{"formula": "YCaSeS", "sg": "R3m, No. 160", "case": "neutral Ca-on-Y antisite defect (Ca_Y), 28-atom cell, from the pure elements", "xc": "PET-OMat-S (machine-learned potential)", "formation energy [eV]": -0.37}
{"formula": "Ag₂GeSeTe₂", "sg": "Cm, No. 8", "case": "Pb dopant on a Ge site (Pb_Ge), 1 in 6", "xc": "DFT-LDA", "remark": "doubtful: it includes the strain energy of another functional's geometry", "substitution energy [eV]": 0.14}
{"formula": "Ba₈Sb₅Te", "sg": "I4̄, No. 82", "case": "neutral Sb vacancy defect (v_Sb) (site 2 of 2), 28-atom cell, from the pure elements", "xc": "PET-OMAD-S (machine-learned potential)", "formation energy [eV]": 1.34}
{"formula": "(010)-oriented Cr₅V surface", "sg": "Cmmm, No. 65", "case": "6.0 Å film", "xc": "vdW-DF3-opt1", "density of states within about 0.2 eV of the Fermi level [states/eV per atom]": 1.258}
{"formula": "FeYGe", "sg": "I4/mmm, No. 139", "xc": "PBEsol+SOC", "magnetic moment [μB per atom]": 0.07}
{"formula": "CoRh₄", "sg": "I4/m, No. 87", "case": "neutral Co-on-Rh antisite defect (Co_Rh), 30-atom cell, Co-rich", "xc": "r2SCAN meta-GGA", "remark": "doubtful", "formation energy [eV]": 0.11}
{"formula": "Au₃CuAg₂I₈", "sg": "C2, No. 5", "xc": "OFR2", "density of states within about 0.4 eV of the Fermi level [states/eV per atom]": 0.724}
{"formula": "(001)-oriented In₂Ca₄O surface", "sg": "I4₁/amd, No. 141", "case": "13.7 Å film", "xc": "HSE06 hybrid DFT", "remark": "doubtful: it includes the strain energy of another functional's geometry", "surface energy [J/m²]": 0.78}
{"formula": "(112̄0)-oriented CrVTaC₂ surface", "sg": "R3m, No. 160", "case": "4.5 Å film", "xc": "HISS", "computed band gap [eV]": 0.00}
{"formula": "NbSeI3", "sg": "C2/c", "case": "As substituting for Se, 1 in 8", "xc": "TASK", "net spin moment of the cell [μB]": 1, "largest spin moment on one atom [μB]": 0.454}
{"formula": "AlFe₂Si", "sg": "P4/mmm, No. 123", "xc": "MGGAC", "density of states within about 0.2 eV of the Fermi level [states/eV per atom]": 0.760, "mean Fermi velocity [10⁵ m/s]": 2.846}
{"formula": "ordered In₁.₅Al₂.₅N₃P", "sg": "P3m1, No. 156", "case": "neutral Al vacancy defect (v_Al) (site 1 of 5), 64-atom cell, from the pure elements", "xc": "r2SCAN meta-GGA", "formation energy [eV]": 5.55}
{"formula": "Cr₄GeSe₈", "sg": "R3̄m, No. 166", "xc": "HSE06 hybrid DFT", "largest spin moment on one atom [μB]": 3.172}
{"formula": "U2IrC2", "sg": "I4/mmm", "case": "neutral H interstitial, 25-atom cell", "xc": "OFR2", "density of states within about 0.4 eV of the Fermi level [states/eV per atom]": 1.198, "spin polarisation near the Fermi level [%]": 55.88, "net spin moment of the cell [μB]": 10.04, "largest spin moment on one atom [μB]": 1.177}
{"formula": "YLaMg₄", "sg": "F4̄3m, No. 216", "case": "Hf dopant on an Y site (Hf_Y), 1 in 8", "xc": "MS0", "remark": "doubtful: it includes the strain energy of another functional's geometry", "substitution energy [eV]": 1.64}
{"formula": "WC-type NbN", "sg": "P6̄m2, No. 187", "case": "Cd dopant on a Nb site (Cd_Nb), 1 in 18", "xc": "PET-OMat-S (machine-learned potential)", "substitution energy [eV]": 4.36}
{"formula": "Zn₇NbSe₈", "sg": "P4̄m2, No. 115", "case": "far pair", "xc": "r2SCAN meta-GGA", "remark": "doubtful", "net spin moment of the cell [μB]": 5.926, "largest spin moment on one atom [μB]": 1.842, "interaction energy of the pair (negative for attraction) [eV]": -0.236}
{"formula": "Nb₄Ta₂As₃P₃", "sg": "C2, No. 5", "case": "Si dopant on a P site (Si_P) (next to 3 Nb and 3 Ta), 1 in 9", "xc": "DFT (PBEsol)", "substitution energy [eV]": 1.47}
{"formula": "Al₅Ir₄Ta", "sg": "P4/mmm, No. 123", "case": "Hf dopant on a Ta site (Hf_Ta), 1 in 4", "xc": "optB88-vdW", "density of states within about 0.4 eV of the Fermi level [states/eV per atom]": 0.262}
{"formula": "GaCu₄Y", "sg": "Cmmm, No. 65", "case": "neutral Y vacancy defect (v_Y), 36-atom cell", "xc": "DFT (PBEsol)", "mean outward shift of the defect site's first shell of neighbours [Å]": -0.040, "largest shift of a host atom [Å]": 0.226}
{"formula": "(110)-oriented CoFe₇ surface", "sg": "Fmmm, No. 69", "case": "9.9 Å film", "xc": "r2SCAN meta-GGA", "magnetic moment [μB per atom]": 2.69}
{"formula": "(010)-oriented Bi₂Mn₂Ca surface", "sg": "P2₁/m, No. 11", "case": "8.1 Å film", "xc": "HSE06 hybrid DFT", "remark": "not the ground state; doubtful", "work function [eV]": 3.69}
{"formula": "CoY₂S", "sg": "P2₁/m, No. 11", "xc": "PBEsol+DMFT", "largest lasting moment of a d shell in the paramagnet [μB]": 0.318, "largest instantaneous moment of a d shell [μB]": 1.477, "mass enhancement of the quasiparticles": 1.409}
{"formula": "HfRuNiZn", "sg": "Pmmm", "case": "Co substituting for Ni, 1 in 8", "xc": "HSE06 hybrid DFT", "density of states within about 0.4 eV of the Fermi level [states/eV per atom]": 0.181}